Simulation summary

At the HSE12s level, the (11-20) face of C2Hf2NTa (space group P3m1) (6.4 Å thin film) shows a workfunction of 3.5 eV.
At the HSE level, a (001) film of AuBiTe (about 10 Å thick (on the ordered crystal's own axes), with As for the outermost Bi) (remark: doubtful: this k-mesh is coarse for a metal) shows a workfunction of 4.8 eV.
According to AM05, a (100) slab of AlAu6Pd2 (thickness t ≈ 14 Å (ordered-cell indices), Ag substitution at the outermost Au sites) has a workfunction of 4.4 eV.
According to GGA-PBEsol, the (11-20) face of AuCMn2 (space group R-3m) (4.3 Å thin film) has a workfunction of 4.5 eV.
At the r²SCAN level, the (110) face of InPt2Sc3 (space group P4/mmm) (9.3 Å thin film) shows a workfunction of 3.7 eV.
According to r²SCAN, the (100) face of LaPd4Sn2 (space group P4_2/mnm) (12.0 Å thin film) has a workfunction of 3.2 eV.
According to GGA-PBEsol, the (100) face of Mo2Ta3W (space group Cmmm) (9.2 Å thin film) has a workfunction of 4.8 eV.
According to GGA-PBEsol, the (110) face of Co4Fe (space group I4/m) (4.4 Å thin film) has a workfunction of 4.4 eV.
At the GGA-PBEsol level, the (110) face of AuFeSb4 (space group P2/m) (6.3 Å thin film) shows a workfunction of 4.4 eV.
At the HSE level, the (110) face of Al3CuNi2 (space group P4/mmm) (8.2 Å thin film) shows a workfunction of 4.8 eV.
According to r2SCAN+SOC, the (110) face of InPtZnZr (space group F-43m) (6.9 Å thin film) has a workfunction of 4.3 eV.
At the optPBE-vdW level, the (110) face of Al5Co4Mn (space group P4/mmm) (8.0 Å thin film) shows a workfunction of 4.9 eV.
At the r²SCAN level, the (100) face of ordered Hf0.8Ti0.2N (space group I4/m) (3.5 Å thin film) shows a workfunction of 2.7 eV.
At the GGA-PBEsol level, a (100) slab of NiScSn (thickness ≈ 10 Å) shows a workfunction of 4.3 eV.
According to HISS, a (100) slab of GaPd2Y (thickness ≈ 7 Å) has a workfunction of 4.3 eV.
According to GGA-PBEsol, the (100) face of NTiV (space group P4/nmm) (4.5 Å thin film) has a workfunction of 3.5 eV.
At the r2SCAN+D3(BJ)-ATM level, neutral antisite S on the Mo sublattice (site 3 of 3) in a sheet of Mo3S10Ta2 (calculated in a cell of 30 atoms) shows a workfunction of 5.9 eV.
According to r2SCAN+rVV10, the (0001) face of Ni3S2 (space group R32) (7.0 Å thin film) has a workfunction of 5.4 eV.
At the WC level, a (10-10) slab of Al3NiSc3Si2 (thickness t ≈ 11 Å (ordered-cell indices), Y substitution at the outermost Sc sites) shows a workfunction of 2.5 eV.
At the HSE level, the (100) surface of SrZnGa (space group Imm2) (6.9 Å film) shows a workfunction of 3.2 eV.
At the mBEEF level, the (100) face of Ge3NbSiTi (space group C2) (4.3 Å thin film) shows a workfunction of 4.6 eV.
At the GGA-PBEsol level, a (100) slab of Cu3Se2Tl (about 14 Å thick, with tellurium in place of the outermost selenium) shows a workfunction of 3.9 eV.
At the rVV10 level, the (10-10) surface of Mg2Ge (space group P-62m) (6.2 Å film) shows a workfunction of 4.0 eV.
At the GGA-PBEsol level, the (10-10) face of Co3Fe2Ge (space group P-3m1) (10.3 Å thin film) shows a workfunction of 4.4 eV.